intermediate in the gas-phase ligand-exchange reaction NbBr₅ + Al(C₂H₅)₃ → Nb(C₂H₅)Br₄ + Al(C₂H₅)₂Br, singlet, with both the old and the new bonds / ωB97X-D3(BJ) / entropy at 298 K and 1 bar relative to the separated reactants -210.7 J/(mol K) / Nb-H distance (additional bond between the two reactants) 2.16 Å / Nb-H Mayer bond order (additional bond between the two reactants) 0.16 / total Hirshfeld charge on the first reactant's atoms 0.09 e
complex formed between Zn(C₂H₅)₂ and OH prior to the gas-phase abstraction yielding Zn(CH₃CH)(C₂H₅) and H₂O, doublet / ωB97X-D3(BJ) / entropy at 298 K and 1 bar relative to the separated reactants -119.1 J/(mol K) / Zn-O distance (additional bond between the two reactants) 1.80 Å / Zn-O Mayer bond order (additional bond between the two reactants) 0.94 / total Hirshfeld charge on the first reactant's atoms 0.35 e / net spin population on the first reactant's atoms 0.99
Al(C₂H₅)₃···CH₃OH precursor complex on the gas-phase protolysis pathway to Al(C₂H₅)₂(CH₃O) + C₂H₆, singlet / ωB97X-D3(BJ) / entropy at 298 K and 1 bar relative to the separated reactants -165.5 J/(mol K) / total Hirshfeld charge on the first reactant's atoms -0.28 e
reactant complex (RC) for SiCl₃(CH₂CH₂CH₃) + Si(O)(OSiH₃)₃ → SiCl₃(CHCH₂CH₃) + Si(OH)(OSiH₃)₃ in the gas phase, doublet; second reactant: a molecular model of a non-bridging oxygen, which is an Si-O radical; surface modeled: silica / ωB97X-D3(BJ) / entropy at 298 K and 1 bar relative to the separated reactants -206.2 J/(mol K) / total Hirshfeld charge on the first reactant's atoms 0.11 e / net spin population on the first reactant's atoms 0.04
the reactant complex of the gas-phase ligand exchange Ru(C2H5)Cp(CO)2 + AlH3 → RuHCp(CO)2 + AlH2(C2H5), singlet / ωB97X-D3(BJ) / entropy at 298 K and 1 bar relative to the separated reactants -130.5 J/(mol K) / O-Al distance (additional bond between the two reactants) 2.13 Å / O-Al Mayer bond order (additional bond between the two reactants) 0.30 / total Hirshfeld charge on the first reactant's atoms 0.23 e
product-side complex in the gas-phase protolytic ligand exchange RhCl(PF₃)₂ + HI → RhI(PF₃)₂ + HCl, singlet / ωB97X-D3(BJ) / entropy at 298 K and 1 bar relative to the separated reactants -148.6 J/(mol K) / total Hirshfeld charge on the first reactant's atoms 0.12 e
intermediate in the gas-phase ligand-exchange reaction ZrF₄ + AlH₃ → ZrHF₃ + AlH₂F, singlet, with both the old and the new bonds / ωB97X-D3(BJ) / entropy at 298 K and 1 bar relative to the separated reactants -130.8 J/(mol K) / Zr-Al distance (additional bond between the two reactants) 3.02 Å / Zr-Al Mayer bond order (additional bond between the two reactants) 0.21 / total Hirshfeld charge on the first reactant's atoms -0.01 e
the reactant complex of the gas-phase reaction HF + Si(NH2)4 → NH3 + SiF(NH2)3, singlet; second reactant: a molecular model of an amino group; surface modeled: silicon nitride / ωB97X-D3(BJ) / entropy at 298 K and 1 bar relative to the separated reactants -120.0 J/(mol K) / total Hirshfeld charge on the first reactant's atoms -0.16 e
pre-reactive complex in the gas-phase insertion reaction of NbCl₅ with SiCl₂ to give Nb(SiCl₃)Cl₄, singlet / ωB97X-D3(BJ) / entropy at 298 K and 1 bar relative to the separated reactants -165.4 J/(mol K) / Nb-Cl distance (additional bond between the two reactants) 2.54 Å / Nb-Cl Mayer bond order (additional bond between the two reactants) 0.61 / total Hirshfeld charge on the first reactant's atoms 0.07 e
intermediate in the gas-phase ligand-exchange reaction ScBr₃ + AlCl₃ → ScBr₂Cl + AlBrCl₂, singlet, with both the old and the new bonds / ωB97X-D3(BJ) / entropy at 298 K and 1 bar relative to the separated reactants -155.5 J/(mol K) / total Hirshfeld charge on the first reactant's atoms 0.05 e
intermediate in the gas-phase ligand-exchange reaction ScCl₃ + Al(C₂H₅)₃ → Sc(C₂H₅)Cl₂ + Al(C₂H₅)₂Cl, singlet, with both the old and the new bonds / ωB97X-D3(BJ) / entropy at 298 K and 1 bar relative to the separated reactants -188.5 J/(mol K) / Sc-C distance (additional bond between the two reactants) 2.57 Å / Sc-C Mayer bond order (additional bond between the two reactants) 0.19 / total Hirshfeld charge on the first reactant's atoms -0.14 e
product complex for the gas-phase ligand-exchange reaction MoOCl₄ + Al(CH₃)₃ → MoO(CH₃)Cl₃ + Al(CH₃)₂Cl, singlet / ωB97X-D3(BJ) / entropy at 298 K and 1 bar relative to the separated reactants -177.6 J/(mol K) / Cl-Al distance (additional bond between the two reactants) 2.32 Å / Cl-Al Mayer bond order (additional bond between the two reactants) 0.56 / total Hirshfeld charge on the first reactant's atoms 0.02 e